DFT results

| Compound | Space group | Theory | Plasma frequency ωp [eV] | Fermi-surface rms average of vF [×10⁵ m/s] | Resistivity–mean free path product (ρλ) [×10⁻¹⁶ Ω m²] | ħω_p,min [eV] | Drude plasma energy (maximum over directions) [eV] | Product of bulk resistivity and mean free path (ρ0λ) along the optimal axis [×10⁻¹⁶ Ω m²] |
|---|---|---|---|---|---|---|---|---|
| Y₃ZrBi₅ | P6₃/mcm, hexagonal | r2SCAN+rVV10 | 3.13 | 5.15 | 31.1 | 1.91 | 4.70 | 16.8 |